DFT results

Task: estimate the DFT-PBEsol result for LiZrRhPb [No. 216].
Answer: E_f -0.6 eV atom⁻¹

Task: estimate the DFT-r2SCAN result for In2PAs [No. 164] (P-3m1 order with 12% unlike pairs).
Answer: E_f -0.1 eV atom⁻¹

Q: What does DFT-HSE06 give for CoPd3 [No. 129] (remark: doubtful: it includes the strain energy of another functional's geometry)?
A: The E_f is -0.1 eV atom⁻¹.

Q: What does PBEsol+D3 give for Sb4Se2S3 [C2/c] (remark: doubtful: it includes the strain energy of another functional's geometry)?
A: The E_f is -0.1 eV atom⁻¹.

Q: What does MACE-MPA-0 (machine-learned potential) give for MgLu2SiO6 [No. 148]?
A: The E_f is -3.3 eV atom⁻¹.

Task: estimate the DFT-r2SCAN result for YFe2CoC [No. 123].
Answer: E_f 0.1 eV atom⁻¹

Q: What does DFT-r2SCAN give for Pb3Zn2Te5 [R-3m]?
A: The E_f is -0.4 eV atom⁻¹.

Task: estimate the DFT-PBEsol result for Mg2Sb2O7 [No. 12].
Answer: E_f -1.9 eV atom⁻¹

Q: What does PET-MAD-S 1.6 (machine-learned potential) give for Zn2GaAl [No. 12]?
A: The E_f is 0.1 eV atom⁻¹.

Task: estimate the DFT-PBEsol result for Ru4Ag2CuNi5 [Cm] (Cm order with 22% unlike pairs).
Answer: E_f 0.4 eV atom⁻¹

Q: What does DFT-HSE06 give for Ag4HF3 [No. 221]?
A: The E_f is -0.7 eV atom⁻¹.

Q: What does DFT (LDA) give for RhRu4Ni3 [No. 10]?
A: The E_f is 0.1 eV atom⁻¹.